Simulation summary

r2SCAN run on ZrSi2 in Cmcm, #63, migration of the He interstitial, highest TS for [001] diffusion, He coordination: 2 Zr + 4 Si finished: energy ħω of the lower of the two He modes transverse to the diffusion path (frozen lattice) = 75 meV, higher He vibrational frequency ħω normal to the jump path in a rigid host lattice = 91 meV
rev-vdW-DF2 run on reaction Ti(CH3)Cp2* → Ti(CH3)(Cp)* + (Cp)* on Si/Ti-terminated C54-TiSi2(131) (axes a < b < c) (remark: this method puts whole depositions too far uphill; an adsorbate's ring lies on the surface, and has nearly left its metal) finished: reaction energy at infinite separation of the adsorbed species = -1.50 eV